Computed values

compound & symmetry & functional & result & measured \\
\hline
Mn2Pd3 & C2/m & r²SCAN & density 9.58 g/cm³; energy above competing phases 138 meV/atom; cohesive energy 4.11 eV/atom; states at Fermi level 0.36 per eV per atom & - \\
Sc4CoGe8 & Pmm2 & GGA-PBEsol & density 6.08 g/cm³; energy above competing phases 31 meV/atom; states at Fermi level 0.43 per eV per atom & - \\
RbCu4S3 & P4/mmm & r²SCAN & density 5.04 g/cm³; energy above competing phases 10 meV/atom; cohesive energy 3.67 eV/atom; states at Fermi level 0.47 per eV per atom & density 4.975 g/cm³ (tetragonal, X-ray density) \\
ScRhSi & No. 62 & r²SCAN & density 6.12 g/cm³; energy above competing phases -78 meV/atom; cohesive energy 5.89 eV/atom; states at Fermi level 0.35 per eV per atom & - \\
Ti2TaMo2 & I4/mmm & r²SCAN & density 9.40 g/cm³; energy above competing phases 53 meV/atom; cohesive energy 5.80 eV/atom; states at Fermi level 1.01 per eV per atom & - \\
PuPd2Si2 & No. 139 & r²SCAN & density 9.87 g/cm³; energy above competing phases -57 meV/atom; cohesive energy 4.99 eV/atom; states at Fermi level 0.85 per eV per atom & - \\
Ti5WRe6 & No. 71 & r²SCAN & density 14.19 g/cm³; energy above competing phases 5 meV/atom; cohesive energy 6.83 eV/atom; states at Fermi level 0.50 per eV per atom & - \\
Ag2BeSiSe4 & No. 82 & r²SCAN & density 5.29 g/cm³; energy above competing phases 15 meV/atom; cohesive energy 3.52 eV/atom & - \\
Y6IrO12 & R-3 & r²SCAN & density 5.95 g/cm³; energy above competing phases -24 meV/atom; cohesive energy 6.73 eV/atom & - \\
Hf3Cu4 & No. 139 & r²SCAN & density 11.82 g/cm³; energy above competing phases 38 meV/atom; cohesive energy 5.13 eV/atom; states at Fermi level 0.37 per eV per atom & - \\
CdZn3Se4 & I-42m & r2SCAN+rVV10 & density 5.45 g/cm³; energy above competing phases 7 meV/atom; cohesive energy 2.94 eV/atom & - \\
Cs2AuBr5 & No. 107 & r2SCAN+rVV10 & density 4.82 g/cm³; energy above competing phases 18 meV/atom; cohesive energy 2.76 eV/atom & - \\
Gd2InGe2 & No. 127 & r²SCAN & density 8.18 g/cm³; energy above competing phases -13 meV/atom; cohesive energy 4.42 eV/atom; states at Fermi level 0.50 per eV per atom & - \\
Pd14AgSb & No. 139 & r²SCAN & density 11.65 g/cm³; energy above competing phases 0 meV/atom; cohesive energy 4.06 eV/atom; states at Fermi level 1.17 per eV per atom & - \\
In3Te4 & No. 164 & r2SCAN+rVV10 & density 5.72 g/cm³; energy above competing phases 80 meV/atom; cohesive energy 2.91 eV/atom; states at Fermi level 0.56 per eV per atom & - \\
TcCo5Ga4 & No. 123 & r²SCAN & density 9.30 g/cm³; energy above competing phases 50 meV/atom; cohesive energy 4.24 eV/atom; states at Fermi level 0.38 per eV per atom & - \\
V4Ga2N & I41/amd & r²SCAN & density 6.68 g/cm³; energy above competing phases 66 meV/atom; cohesive energy 4.74 eV/atom; states at Fermi level 0.45 per eV per atom & - \\
LiPuGa4 & P-6m2 & r2SCAN+rVV10 & density 7.91 g/cm³; energy above competing phases -28 meV/atom; cohesive energy 3.38 eV/atom; states at Fermi level 0.56 per eV per atom & - \\
antiperovskite Ca3GeN & - & r²SCAN & density 3.12 g/cm³; energy above competing phases -2 meV/atom; cohesive energy 3.85 eV/atom; states at Fermi level 0.59 per eV per atom & - \\
CsCo3O6 & No. 12 & r²SCAN & density 4.70 g/cm³; energy above competing phases -15 meV/atom; cohesive energy 4.57 eV/atom & - \\
AgZn2AlS4 & No. 121 & r²SCAN & density 4.01 g/cm³; energy above competing phases 13 meV/atom; cohesive energy 3.59 eV/atom & - \\
Sr16SnV7O32 & No. 2 & r2SCAN+U & density 5.27 g/cm³; energy above competing phases 12 meV/atom & - \\
AgGa2PSe2 & I-4m2 & r2SCAN+rVV10 & density 5.26 g/cm³; energy above competing phases 24 meV/atom; cohesive energy 3.52 eV/atom & - \\
Zn16Si16Sb31As & No. 5 & HSEsol & density 5.21 g/cm³; energy above competing phases 41 meV/atom & - \\